Calculated properties

At the harmonic transition-state theory on optB88-vdW//rev-vdW-DF2 level, MoO(OH)* → MoO2* + H* on Mo(111) (remark: the same calculation in rev-vdW-DF2 missed its lab check on barriers) shows a base-10 logarithm of the forward reaction rate constant in s⁻¹ at 200 °C of 6.4, a base-10 logarithm of the forward reaction rate constant in s⁻¹ at 300 °C of 7.6, a base-10 logarithm of the forward reaction rate constant in s⁻¹ at 400 °C of 8.4 and a lg(k_rev/s⁻¹) at 300 °C, site-normalised, unit coverages of 0.4.
At the harmonic transition-state theory on optB88-vdW//rev-vdW-DF2 level, the surface reaction Zn(C2H5)(ads) + RuCl4(ads) → Zn(C2H5)Cl(ads) + RuCl3(ads) on Ru(0001) (remark: the same calculation in rev-vdW-DF2 missed its lab check on barriers; DFT didn't follow the whole path; a reactant or product has no intact minimum) shows a base-10 logarithm of the per-site forward rate constant in s⁻¹ at 200 °C and unit coverages of -16.2, a base-10 logarithm of the per-site forward rate constant in s⁻¹ at 300 °C and unit coverages of -11.0 and a base-10 logarithm of the per-site forward rate constant in s⁻¹ at 400 °C and unit coverages of -7.4.